NaAl₅Ti₂O₁₂ [Pbam, no. 55] by r²SCAN → mean Bader effective charge Q_B of Na 0.89 e, mean Bader effective charge Q_B of Al 2.58 e, mean Bader effective charge Q_B of Ti 2.33 e, mean Bader effective charge Q_B of O -1.54 e
InSbSe₂ [R-3m, no. 166] by r²SCAN+rVV10 → absorption cross section per particle volume (C_abs/V) for a small sphere immersed in water, 400 to 700 nm 12 μm²/μm³, absorption cross section per particle volume (C_abs/V) for a small sphere immersed in water, 700 to 1350 nm 2.2 μm²/μm³
BaMg₄Si₂ [Cmmm, no. 65] by r²SCAN → density of electronic states at ε_F 0.28 per eV per atom
Cd₃AsIBr₂ [Pm, no. 6] by r²SCAN+rVV10 → ΔE_f -0.63 eV atom⁻¹
TiTaB₃ [Cmcm, no. 63] by r²SCAN → 3d-projected electron count per Ti site in the occupied bands 2.9, titanium 3d band centre (filled states only, Fermi level at zero) -3.24 eV, 5d-projected electron count per Ta site in the occupied bands 3.9, tantalum 5d band centre (filled states only, Fermi level at zero) -3.56 eV, 2p-projected electron count per B site in the occupied bands 2.6, boron 2p band centre (filled states only, Fermi level at zero) -5.21 eV
MnBO₃ [P-1, no. 2] by r²SCAN+U → C44 96.4 GPa, C55 108 GPa, C66 57.6 GPa, C14 -14.7 GPa, C15 -15.8 GPa, C16 -13.8 GPa
NbCo₅ [Cmmm, no. 65] by r²SCAN → V_zz at the Nb nucleus -1.04 ×10²¹ V/m², EFG asymmetry parameter η at the Nb site 0.46, magnitude of C_Q(Nb) 8.02 MHz, highest zero-field quadrupole resonance frequency of the Nb nuclei 1.31 MHz
Cs₂TlHCl₆ [I4mm, no. 107] by r²SCAN+rVV10 → first-neighbor distance r(H–Cl) 1.30 Å, first-neighbor distance r(Tl–Cl) 2.50 Å, first-neighbor distance r(Cs–Cl) 3.62 Å
ScZrAs₂ [P4/mmm, no. 123] by r²SCAN → magnitude of C_Q(Zr) 4.48 MHz, highest zero-field quadrupole resonance frequency of the Zr nuclei 1.34 MHz
LaGaSi [P6₃/mmc, no. 194] by r²SCAN → ε″ (interband, 0.5 eV) 53, ε″ (interband, 0.75 eV) 42, ε″ (interband, 1 eV) 35, ε″ (interband, 1.25 eV) 31, ε″ (interband, 1.5 eV) 32, ε″ (interband, 2 eV) 15
Sr₂CaGa₄ [Immm, no. 71] by r²SCAN → worst-axis ρ_0λ 50.0 ×10⁻¹⁶ Ω m²
BaH₂P₂O₆·2H₂O [C222₁, no. 20] by r²SCAN → m*_DOS (electrons) 0.99 mₑ, effective conduction band density of states (300 K) 2.5e+19 cm⁻³, energy separation to the next conduction band 0.23 eV, valence-band hole effective mass 2.9 mₑ, valence-band density-of-states effective mass 11 mₑ, valence-band effective DOS at room temperature 9.4e+20 cm⁻³